transition-state theory on r²SCAN+rVV10 predicts that a single Co adatom on Cu(100) with In in a quarter of its top layer (remark: not checked against measurements; the adatom is metastable, as it's lower once it enters or rearranges the surface; the added element's arrangement is assumed; the prefactor is assumed, and may be tenfold off) has a rate per path of the adatom exchange mechanism with a surface-layer atom at 25 °C of 9.4e+06 s⁻¹, a rate per path of the adatom exchange mechanism with a surface-layer atom at 100 °C of 1.3e+08 s⁻¹, a rate per path of the adatom exchange mechanism with a surface-layer atom at 250 °C of 2.7e+09 s⁻¹ and a rate per path of the adatom exchange mechanism with a surface-layer atom at 400 °C of 1.4e+10 s⁻¹.